Formula, System, Theory, Remark, "Optical charge-transition level from charge +2 to +1, relative to the 4H-SiC VBM [eV]", Reorganisation energy released in charge state +1 after vertical charge transition from +2 [eV], ΔQ between the relaxed geometries of charge states +2 and +1 [amu^½ Å]
Si-for-C substitution in the near-interface region of SiO2 on polar-oriented 4H-SiC, "1.1 Å beneath the SiO2-covered (0001) Si face of 4H-SiC, interface 1, site coordinated to 4 Si", HSE06, one site in one model; one charge is only metastable; this method missed its lab check; includes rebonding, 1.66, 1.82, 6.9